Calculated properties

With B3LYP-D4/C-PCM with 12 explicit outer waters, we obtain for aqueous [VOF2(OH)(H2O)]⁻ (trigonal bipyramidal, doublet) a mean bond length ⟨V–F⟩ of 1.890 Å, a mean V–O(oxido) bond length of 1.631 Å, an average vanadium–hydroxide bond distance of 1.882 Å, a V–water bond distance (avg.) of 2.066 Å, a number of solute–outer water hydrogen bonds with the solute as donor of 3 and a hydrogen-bond number NHB (donor: outer waters, acceptor: solute) of 7. With B3LYP-D4/C-PCM with 12 explicit outer waters, we obtain for [VF(H2O)5]+ in aqueous media (quartet state, octahedral geometry) a mean bond length ⟨V–F⟩ of 2.095 Å, a V–water bond distance (avg.) of 2.182 Å, a number of solute–outer water hydrogen bonds with the solute as donor of 10 and a hydrogen-bond number NHB (donor: outer waters, acceptor: solute) of 7. With B3LYP-D4/C-PCM with 12 explicit outer waters, we obtain for the aqueous [VF3(H2O)3]⁻ ion (quartet state, octahedral geometry) a mean bond length ⟨V–F⟩ of 2.101 Å, a V–water bond distance (avg.) of 2.193 Å, a number of solute–outer water hydrogen bonds with the solute as donor of 6 and a hydrogen-bond number NHB (donor: outer waters, acceptor: solute) of 9.